crystal	symmetry	system	method	remark	result
NH-terminated TiN(111) (1 ML of NH on the sites of the next N layer)	-	surface N atom (bonded to 2 H and 3 Ti; donating an H bond to Cl, donating an H bond to N; 0.2 Å above the adsorbate-free surface's top heavy atom) beside intact adsorbed AlMe2Cl, θ = 1.08 nm⁻²	PBEsol ΔSCF on r2SCAN+rVV10 geometries	its lab check passed, but had no case like this; an idealized termination; a bond of the surface opens	core-level N 1s binding energy (from the Fermi level, calibrated to one measured line) 398.02 eV; core-level N 1s binding-energy shift (relative to the substrate's own line) 0.58 eV
bimolecular oxidative-addition reaction between IrCl₃(g) and CH₃OH(g) producing IrH(CH₃O)Cl₃(g)	-	-	ωB97M-V//ωB97X-D3(BJ)	-	Eckart tunneling factor at the highest transition state (100 °C) 4; Eckart tunneling factor at the highest transition state (200 °C) 2.3; Eckart tunneling factor at the highest transition state (300 °C) 1.7; Eckart tunneling factor at the highest transition state (400 °C) 1.5
B3-type ZnO with cation-site occupancies of 16.7% Li and 16.7% Ga	-	cell and ions relaxed to zero stress, single Zn₃₂Li₈Ga₈O₄₈ SQS cell	HSE06 on r2SCAN+rVV10 geometries	this method missed its lab check	calculated band gap (counting any defect levels) 2.67 eV
β-Si3N4(0001) with 6.0 NH2 and 6.0 NH per nm²	-	reaction N-H* + Ti(C5Me5)(OMe)3 → N-Ti(C5Me5)(OMe)2* + MeOH (first ligand exchange), 1.50 nm² cell	transition-state theory on HSE06-D3(BJ)//r2SCAN+rVV10 with a ωB97M-V cluster correction	r2SCAN+rVV10 missed its lab check on barriers	log10 of the rate constant of crossing the barrier in s⁻¹ (from the adsorbed state, 100 °C) -6.4; log10 of the rate constant of crossing the barrier in s⁻¹ (from the adsorbed state, 200 °C) -2.6; log10 of the rate constant of crossing the barrier in s⁻¹ (from the adsorbed state, 300 °C) -0.1; log10 of the rate constant of crossing the barrier in s⁻¹ (from the adsorbed state, 400 °C) 1.6
cleavage of CH₃CH₂OH* into CH₃CH₂O* and H* on the (111) face of iridium predosed with 2.5 Me-amd per square nanometre	-	1.61 nm² cell, Me-amd: N,N'-dimethylacetamidinate	harmonic transition-state theory on r2SCAN+rVV10//rev-vdW-DF2	the same calculation in rev-vdW-DF2 missed its lab check on clean surfaces' barriers; any barrier to entering the layer is left out	log10 of the reaction probability per collision from the gas (300 °C, if the layer doesn't block it) -1.0
disilicon dinitride oxide (Si₂N₂O)	No. 36	complex formed by a vacant oxygen site and aluminum substituting for silicon (Va_{O}–Al_{Si}), charge -1, C1 symmetry, atom: the defect's Al, with 3 N as neighbours	r2SCAN meta-GGA	-	on-site force constant (stiffest axis, with all other atoms held) 23.2 eV/Å²; on-site force constant (middle axis, with all other atoms held) 20.9 eV/Å²; on-site force constant (softest axis, with all other atoms held) 15.2 eV/Å²
wurtzite AlN	P63mc	B on Al's site next to S on N's site, charge 0, spin 1/2, about Cs symmetry, nucleus: B with 3 N at 1.60 to 1.61 Å, part of the defect and with the most spin	HSE06 hybrid DFT	this charge is never the stable one; in a test radical the isotropic part was over 25% off the all-electron value	principal ¹¹B hyperfine value (smallest in size) 56.2 MHz; principal ¹¹B hyperfine value (middle in size) 56.2 MHz; principal ¹¹B hyperfine value (largest in size) 156 MHz; core-polarization part of the isotropic ¹¹B hyperfine coupling -45.9 MHz
amorphous SiO2 with 4.1 OH per nm²	-	band of the wag of CH2 bonded to two C (one mode per cell) at the reacting site after the step O-H* + O-Si(nPr)Cl2* → (O)2Si(nPr)Cl* + HCl (earlier: Si(nPr)Cl3 binds at O-H and loses Cl as HCl), 1.5 nm² cell	r2SCAN+rVV10	such values missed their lab check in r2SCAN+rVV10; one small patch, and a learned potential made the glass; the product may have lower forms	harmonic wavenumber 1367 cm-1